Calculated properties

At the HSE06-D3(BJ)//r2SCAN+rVV10 level, the reaction Al(CH3)3(g) + H* → Al(CH3)2* + CH4(g) (exchange with a surface group; the molecule's C atom bonds to the surface group's H atom, and the rest of the molecule stays on the surface) at a surface In atom on H/InN(0001) (H on three top atoms in four, 1.30 nm² cell) (remark: not checked against measurements; a carrier lies partly on the slab's underside; its electronic state is in doubt; the product isn't quite the equation's) shows a reaction energy from separated reactants to adsorbed products, before desorption of -1.80 eV.
At the r²SCAN level, interstitial H in InAl3P4 [P-43m] (an ordered alloy) shows a shortest H–P bond length, q = +1 of 1.41 Å and a shortest H–Al bond length, q = -1 of 1.92 Å.